Within optB86b-vdW, a (11-20)-oriented surface of NiAuSnSb in P3m1 (film 4.1 angstroms in thickness) (remark: doubtful: it includes the strain energy of another functional's geometry) is found to have a surface energy of 0.87 J/m^2.
A (10-10)-oriented surface of Sc₃IrGa₂Al₃ in P-62m (film 5.7 angstroms in thickness) was studied in r²SCAN, where its surface energy equals 1.76 J/m^2.
Within MS-B86bl, a (100)-oriented surface of BaNi₃P₂ in C2/m (film 13.2 angstroms in thickness) (remark: doubtful: it includes the strain energy of another functional's geometry) is found to have a surface energy of 1.06 J/m^2.
A (10-10)-oriented surface of AuCrTe₂ in R-3m (film 5.7 angstroms in thickness) was studied in PBEsol, where its surface energy equals 0.51 J/m^2.
A (110)-oriented surface of CaMgAuIn in C2/m (film 4.1 angstroms in thickness) was studied in PBEsol, where its surface energy equals 0.90 J/m^2.
A (110)-oriented surface of HfAuCuIn in F-43m (film 4.6 angstroms in thickness) was studied in PBEsol, where its surface energy equals 1.26 J/m^2.
A (101)-oriented surface of Nb₂PdSi₂ in P4/mbm (film 12.7 angstroms in thickness) was studied in PBEsol, where its surface energy equals 2.55 J/m^2.
Within BEEF-vdW, a (101)-oriented surface of Mn₂FeB₂ in P4/mbm (film 6.4 angstroms in thickness) (remark: doubtful: it includes the strain energy of another functional's geometry) is found to have a surface energy of 3.15 J/m^2.
Within PET-OMat-S (machine-learned potential), the (11-20) surface of Au2In2SnBi in R3m (4.6 Å film) is found to have a surface energy of 0.42 J/m^2.
A (110)-oriented surface of Co₄ZnGa₃ in P4/mmm (film 10.0 angstroms in thickness) was studied in PBEsol, where its surface energy equals 1.96 J/m^2.
A (11-20)-oriented surface of lead sulfide in P6₃/mmc (film 8.1 angstroms in thickness) was studied in LDA, where its surface energy equals 0.53 J/m^2.
A (11-20)-oriented surface of KRhSe₂ in P-3m1 (film 9.6 angstroms in thickness) was studied in r2SCAN+rVV10, where its surface energy equals 0.86 J/m^2.
Within PBEsol, a (10-11)-oriented surface of Pt₂B in P6₃/mmc (film 9.8 angstroms in thickness) is found to have a surface energy of 1.39 J/m^2.
Within PET-MAD-S 1.6 (machine-learned potential), a (110)-oriented surface of Y₅RuIr₄ in P4/mmm (film 4.8 angstroms in thickness) is found to have a surface energy of 1.51 J/m^2.
A (010)-oriented surface of PtNi₂Ag₃O₆ in C2/m (film 13.5 angstroms in thickness) was studied in r²SCAN, where its surface energy equals 1.00 J/m^2.
Within r2SCAN+rVV10+SOC, the (100) surface of Cs3Rb2I5 in C2/m (15.3 Å film) (remark: doubtful: it includes the strain energy of another functional's geometry) is found to have a surface energy of 0.28 J/m^2.
Within WC, a (110)-oriented surface of Cs₂MnCl₆ in Fm-3m (film 10.7 angstroms in thickness) (remark: doubtful: it includes the strain energy of another functional's geometry) is found to have a surface energy of 0.14 J/m^2.
The (100) surface of MgAg2Cu in I4/mmm (10.0 Å film) was studied in LDA (remark: doubtful: it includes the strain energy of another functional's geometry), where its surface energy equals 1.30 J/m^2.
Within HISS+SOC, the (110) surface of Ba2Bi2S5 in C2/m (9.7 Å film) (remark: doubtful: it includes the strain energy of another functional's geometry) is found to have a surface energy of 0.30 J/m^2.
Within r²SCAN, the (101) surface of Y3Ag2In in P4/mmm (10.3 Å film) is found to have a surface energy of 1.25 J/m^2.
The (11-20) surface of Co5Pd3 in P3m1 (6.5 Å film) was studied in HISS (remark: doubtful: it includes the strain energy of another functional's geometry), where its surface energy equals 1.37 J/m^2.
A (010)-oriented surface of RuPSe in P2₁/c (film 11.8 angstroms in thickness) was studied in rev-vdW-DF2 (remark: doubtful: it includes the strain energy of another functional's geometry), where its surface energy equals 1.46 J/m^2.
A (001)-oriented surface of Pd₂B in Pnnm (film 6.2 angstroms in thickness) was studied in MACE-MPA-0 (machine-learned potential), where its surface energy equals 1.77 J/m^2.
Within r²SCAN, the (100) surface of LaCoNiAs2 in I-4m2 (6.1 Å film) (remark: doubtful: it includes the strain energy of another functional's geometry) is found to have a surface energy of 1.28 J/m^2.
The (100) surface of NbRhPtCu in I-4m2 (5.9 Å film) was studied in HSE06 (remark: doubtful: it includes the strain energy of another functional's geometry), where its surface energy equals 2.69 J/m^2.
Within WC, a (11-20)-oriented surface of Ga₃BN₃P in P3m1 (film 7.9 angstroms in thickness) (remark: doubtful: it includes the strain energy of another functional's geometry) is found to have a surface energy of 1.58 J/m^2.
Within r2SCAN+SOC, a (100)-oriented surface of LaPdAuSn₂ in P4/nmm (film 6.9 angstroms in thickness) (remark: doubtful: it includes the strain energy of another functional's geometry) is found to have a surface energy of 1.01 J/m^2.
Within PBEsol, a (110)-oriented surface of Ti₃Fe₄Ga in P4/mmm (film 10.3 angstroms in thickness) is found to have a surface energy of 2.60 J/m^2.
The (100) surface of Cs2PbCl2At2 in I4/mmm (5.7 Å film) was studied in r²SCAN, where its surface energy equals 0.13 J/m^2.
Within rev-vdW-DF2, a (101)-oriented surface of MgTaN₂ in I4₁/amd (film 7.7 angstroms in thickness) (remark: doubtful: it includes the strain energy of another functional's geometry) is found to have a surface energy of 2.56 J/m^2.
Within r2SCAN+rVV10, the (010) surface of InAuNiSn in C2/m (8.3 Å film) is found to have a surface energy of 1.26 J/m^2.
A (10-10)-oriented surface of TiAl₂ in P6₃/mmc (film 8.8 angstroms in thickness) was studied in PET-OMAD-S (machine-learned potential), where its surface energy equals 1.59 J/m^2.